Calculated properties

| compound | symmetry | case | theory | remark | result |
|---|---|---|---|---|---|
| V₂MoAu | P4/nmm | - | DFT (r2SCAN) | - | ΔH_f -0.1 eV atom⁻¹ |
| Ba₄CaAl₅Sn | P-6m2 | Bi substituting for Sn (BiSn), substituted fraction x = 1/4 | DFT (PBEsol) | doubtful | substitution energy -0.5 eV |
| Y₂Sn₃Sb | I4₁/amd | neutral vacant Y site (VY), vs. pure elements, 24 atoms/cell | hybrid DFT (HSE06) | doubtful: it includes the strain energy of another functional's geometry | E_f 3.8 eV |
| Ca₂MgTe₂S | Immm | - | TASK | - | 50th-percentile optical transition energy 6.842 eV |
| ordered Hf₀.₅Ti₁.₅SiC₃ | P3m1 | neutral vacant C site (VC) (site 4 of 6), vs. pure elements, 48 atoms/cell | DFT (r2SCAN) | - | E_f 2.3 eV |
| BaBiS₂F(100) | P4/nmm | 6.3 Å slab | DFT (r2SCAN) | - | ionization potential (IP) 4.2 eV |
| ordered HgS₀.₇₅Se₀.₂₅ | Pmn2₁ | - | PET-OMat-S (machine-learned potential) | - | volume 28 Å3/atom |
| LiOsF₆ | R-3 | - | vdW-DF-C09 | doubtful: it relaxed to a cell whose proportions differ from the given one's by over 8% | maximum local spin moment 1.960 μ_B |
| RbNbCl₆(11-20) | R-3m | 4.8 Å slab | hybrid DFT (HSE06) | - | ionization potential (IP) 8.4 eV |
| In3AlAs2Sb2 | P1 | neutral In vacancy (site 1 of 3), 32-atom cell | DFT (PBEsol) | - | calculated energy gap between occupied and unoccupied states 0.000 eV |
| MgMoPt₆ | P4/mmm | - | DFT (PBEsol) | - | density of states N(E) averaged over approximately E_F ± 0.4 eV 0.680 states/eV per atom |
| Ag₃PSe₄ | Pmn2₁ | - | DD-PBE0 | - | calculated max. energy gap near E_F 1.203 eV; calculated energy gap between occupied and unoccupied states 1.203 eV |